{"compound": "amorphous SiO₂ film surface with an areal OH density of 4.1/nm²", "system": "reaction Ru(PhEt)(Et-chd) → Ru(PhEt)* + Et-chd (Ru(PhEt)(Et-chd) = (1-ethyl-1,4-cyclohexadiene)(ethylbenzene)ruthenium) at a full inhibitor layer of (dimethylamino)trimethylsilane (bound by SiMe3(NMe2) + H* → SiC3H9* + C2H7N; 2.8 per nm²), slab cell with a surface area of 1.45 nm²", "method": "rev-vdW-DF2//r2SCAN+rVV10", "remark": "not checked against measurements; a higher saddle may lie on the way; crowded by its periodic images; from a constrained structure, not a true saddle; one patch of a glass that a learned potential made; the constraint may raise the top; the slab has a lower form; the top is only rough", "activation barrier (from the adsorbed state) [eV]": 4.37}